Simulation summary

Within r2SCAN+rVV10, LaGeNbSe5 in P-1 is found to have a density of 5.62 g/cm³, an energy above competing phases of 77 meV/atom, a cohesive energy of 4.71 eV/atom and a states at Fermi level of 0.13 per eV per atom.

Within r²SCAN, tetragonal FeNb₂O₃ in P4/mmm is found to have a formation energy of -1.94 eV per atom.

Zr2TiBe3Si3 in P63/mcm was studied in r²SCAN, where its bulk modulus equals 142 GPa.

Within r²SCAN, cubic Mg₂WFe in F4̄3m is found to have a volume of 15.4 Å³ per atom.

rhombohedral ScAl₃O₆ in R3 was studied in r²SCAN, where its formation energy equals -3.39 eV per atom.

Within r²SCAN, Rh(NO2)3 in R-3 is found to have a density of 2.88 g/cm³, an energy above competing phases of 65 meV/atom and a cohesive energy of 3.99 eV/atom.

Within r²SCAN, monoclinic In₂RuO₅ in Cc is found to have a magnetic moment of 0.00 μB per atom.

Within r2SCAN+rVV10, triclinic Ba₃(BO₃)Br₃ in P1̄ is found to have a density of 4.86 g/cm³, an energy above competing phases of -2 meV/atom and a cohesive energy of 5.47 eV/atom.